| Crystal | Space group | Theory | Largest atom-resolved magnetic moment [μB] | Saturation magnetization [T] | FM stabilisation energy against the most favourable competing order [meV per magnetic atom] |
|---|---|---|---|---|---|
| AgCrZrS4 | Imma | r2SCAN | 2.78 | 0.00 | -8 |
| K<sub>3</sub>NiO<sub>3</sub> | C2/m, No. 12 | r2SCAN+rVV10 | 1.78 | 0.00 | -4 |